DFT (PBE) gives YNbTe2 (No. 164) a density of states within about 0.2 eV of the Fermi energy of 0.520 states/eV per atom and an average electron speed at the Fermi level of 2.918 10⁵ m/s.
rSCAN gives ordered Ta0.5Nb0.5Se4 (No. 89) a density of states within about 0.2 eV of the Fermi energy of 0.244 states/eV per atom.
DFT (LDA) gives MoCu (No. 123) a density of states within about 0.2 eV of the Fermi energy of 0.655 states/eV per atom and an average electron speed at the Fermi level of 5.837 10⁵ m/s.
DFT (PBEsol) gives fcc Ir (Fm-3m) a density of states within about 0.2 eV of the Fermi energy of 0.942 states/eV per atom and an average electron speed at the Fermi level of 7.737 10⁵ m/s.
DFT (r2SCAN) gives InGe (No. 119) a density of states within about 0.2 eV of the Fermi energy of 0.459 states/eV per atom and an average electron speed at the Fermi level of 10.55 10⁵ m/s.
DFT (PBE) gives AgCuNiSn (No. 216) (biaxially strained by +1.5% in the (001) plane) a density of states within about 0.2 eV of the Fermi energy of 0.419 states/eV per atom, an average electron speed at the Fermi level of 8.003 10⁵ m/s and a strain energy of 0.678 meV/atom.
DFT (PBEsol) predicts that bcc In has a density of states within about 0.2 eV of the Fermi energy of 0.488 states/eV per atom and an average electron speed at the Fermi level of 13.73 10⁵ m/s.
LAK predicts that Sn (Fm-3m) has a density of states within about 0.2 eV of the Fermi energy of 0.513 states/eV per atom and an average electron speed at the Fermi level of 15.43 10⁵ m/s.
DFT (PBE) gives WTa (P21/m) a density of states within about 0.2 eV of the Fermi energy of 0.740 states/eV per atom and an average electron speed at the Fermi level of 5.648 10⁵ m/s.
SCAN gives Nb2WCN2 (No. 6) a density of states within about 0.2 eV of the Fermi energy of 0.173 states/eV per atom.
MS2 gives NaGe (No. 227) (remark: doubtful) a density of states within about 0.2 eV of the Fermi energy of 0.351 states/eV per atom.
RPBE predicts that ordered LaW0.5Mo0.5N3 (No. 25) (-1.2% strain applied along the [010] axis) has a density of states within about 0.2 eV of the Fermi energy of 0.088 states/eV per atom.
DFT (PBE) gives NbP (No. 187) a density of states within about 0.2 eV of the Fermi energy of 0.263 states/eV per atom, an average electron speed at the Fermi level of 3.077 10⁵ m/s, an orientationally averaged unscreened plasma frequency of 2.146 eV, a free-carrier plasma energy in the c direction of 2.589 eV, a (ρλ)_avg over directions of 43.05 10⁻¹⁶ Ω m² and an in-plane ρλ product of 50.92 10⁻¹⁶ Ω m².
DFT (PBEsol) gives Li2BaGa2 (No. 139) a density of states within about 0.2 eV of the Fermi energy of 0.392 states/eV per atom.
DFT (PBE) gives MgFeF4 (No. 65) a density of states within about 0.2 eV of the Fermi energy of 0.576 states/eV per atom, a spin polarization near the Fermi level of -100 % and a max. atomic spin moment m_s of 3.679 Bohr magnetons.
DFT (LDA) gives a 2D sheet of InGaSTe2 a density of states within about 0.2 eV of the Fermi energy of 0.376 states/eV per atom.